ZrB2 (P6/mmm), cleavage on the (11-20) plane, AlB2-type structure | r2SCAN meta-GGA (remark: this method missed its lab check; leaves out plastic flow and lattice trapping) | Griffith fracture toughness K_Ic (min. over crack front orientations) 1.92 MPa m^0.5 | mode I critical stress intensity factor from the Griffith criterion, maximized over crack-front directions 1.95 MPa m^0.5
magnesium (P6₃/mmc), cleavage along the (101̄0) plane | r2SCAN meta-GGA (remark: this method missed its lab check; leaves out plastic flow and lattice trapping) | Griffith fracture toughness K_Ic (min. over crack front orientations) 0.291 MPa m^0.5 | mode I critical stress intensity factor from the Griffith criterion, maximized over crack-front directions 0.298 MPa m^0.5